Simulation summary

[HISS] Fe3Si (Fm-3m), -2.4% uniaxial strain along [001] (remark: doubtful): lowest Γ-point phonon frequency excluding acoustic modes (imaginary reported as negative) = -57.10 cm-1
[PET-MAD-S 1.6 (machine-learned potential)] BiBa2 (I4/mmm, No. 139) (remark: without LO-TO splitting): top zone-centre optical mode = 89 cm-1
[r2SCAN meta-GGA] SrH2PbO2BrCl (Cm, No. 8), +2% uniaxial strain along [100]: lattice parameter along the a axis = 11.67 Å, cell parameter along the b axis = 4.009 Å, c-axis length = 7.291 Å, density = 4.866 g/cm³, mean nearest-neighbor separation = 1.781 Å, d_min(Sr–first shell) = 2.486 Å
[DFT-LDA] Al2CuZnPt4 (Cmmm, No. 65) (remark: doubtful: it includes the strain energy of another functional's geometry): formation energy = -0.78 eV per atom
[HSE06 hybrid DFT] SnK2BaS2Se2 (C2, No. 5): computed min. direct gap = 3.047 eV
[r2SCAN meta-GGA] ZnBeO2 (I-42d, No. 122): formation energy = -2.29 eV per atom
[HSE06 hybrid DFT] PbLa2CdO6 (R3, No. 146): computed min. direct gap = 2.782 eV
[GGA-PBEsol] bismuth niobate (P2/c, No. 13), on the lattice of InNbO4: computed bandgap energy = 2.03 eV [experimental value: unstrained BiNbO4 (phase not stated): band gap 3.5 eV]
[DFT-LDA] InGaAsSb (P3m1, No. 156), +1.5% biaxial strain in the (11-20) plane: E(ε) − E(0) = 4.498 meV per atom, average in-plane stress (tensile positive) = 1.681 GPa
[PET-MAD-S 1.6 (machine-learned potential)] Al3Ga4NAs6 (R3m, No. 160): formation energy = -0.43 eV per atom
[HSE06 hybrid DFT] Cu2CdSiSSe3 (Cm), -1.6% uniaxial strain along [100]: lowest Γ-point phonon frequency excluding acoustic modes (imaginary reported as negative) = 51.66 cm-1
[HSE06 hybrid DFT] InMoTaC (P-6m2, No. 187): lowest Γ-point phonon frequency excluding acoustic modes (imaginary reported as negative) = 60.50 cm-1
[GGA-PBEsol] Li2KRbSe2 (P4mm, No. 99): static dielectric constant κ = 8.6
[vdW-DF3-opt1] lithium tetraselenophosphate (Pmn2_1, No. 31): conduction-band effective mass = 0.66 m0
[r2SCAN meta-GGA] K2PBr5 (C2, No. 5): V/N = 40.3 Å³ per atom
[GGA-PBEsol] LiNiAl2 (Fm-3m): resistivity ρ at 300 K = 4.9 μΩ·cm
[r2SCAN meta-GGA] AgNi3 (Pm-3m, No. 221): near-Fermi-level density of states (DOS, window half-width ≈ 0.2 eV) = 1.002 states/eV per atom, mean Fermi speed = 3.247 10⁵ m/s, spin polarization around the Fermi energy = -70.77 %, maximum local spin moment = 0.621 μB
[HSE06+D3] hcp argon (P6_3/mmc, No. 194), at 8 GPa: V/N = 23.6 Å³ per atom
[GGA-PBEsol] potassium diiodoaurate (P6_3/mmc, No. 194): V/N = 54.3 Å³ per atom
[GGA-PBEsol] SnIn2ZnN4 (I-42m, No. 121): C44 = 87.51 GPa, νH = 0.319, vL (polycrystal) = 5.676 km/s, S-wave velocity of the polycrystalline material = 2.926 km/s, Debye temperature (elastic) = 400.6 K
[GGA-PBEsol] AgNa2AsSe4 (I-4, No. 82), on the lattice of Na2AgAsS4 (remark: without LO-TO splitting): top zone-centre optical mode = 292 cm-1
[HSE06+D3(BJ)] WReS3Se (P3m1): near-Fermi-level density of states (DOS, window half-width ≈ 0.2 eV) = 0.344 states/eV per atom
[GGA-PBEsol] HfYB4 (Pmmm): bulk modulus = 213 GPa
[r2SCAN meta-GGA] CaTaN2 (R-3m): lowest Γ-point phonon frequency excluding acoustic modes (imaginary reported as negative) = 162.4 cm-1